Calculated properties

Task: estimate the PBE result for VGeSn(010) (Fdd2, No. 43) (6.7 Å slab) (remark: doubtful).
Answer: vacuum work function 4.22 eV

Q: What does LDA give for HfTaB$_{2}$(110) (P4/mmm, No. 123) (9.3 Å slab)?
A: The vacuum work function is 5.04 eV.

Q: What does PBE give for Si$_{2}$CGe(100) (P-4m2, No. 115) (8.7 Å slab)?
A: The vacuum work function is 4.41 eV.

Q: What does LDA give for a nanosheet of NbSSe (P-3m1, No. 164) (2L)?
A: The vacuum work function is 5.88 eV.